First-principles data

Calculations on the Y-Mo-Al compound YMo2Al4 in I4/mmm, #139 with r²SCAN (remark: metallic, and in good metals electrons carry most of the heat) yield an electron thermal conductivity k_e at 300 K (WF law) of 31 W/(m·K), a bulk-to-shear modulus ratio of 1.51, a longitudinal sound velocity of 7.03 km s⁻¹, a transverse elastic wave velocity v_t of 4.17 km s⁻¹, an average sound velocity of 4.61 km s⁻¹, a Debye temperature of 532 K and a κ_ph,min of 1.3 W/(m·K).
With r²SCAN+rVV10, we obtain for C2H4N4 in Cc, #9 a distance to the convex hull of 259 meV/atom, a cohesive energy of 4.37 eV atom⁻¹ and a mass density of 1.50 g cm⁻³.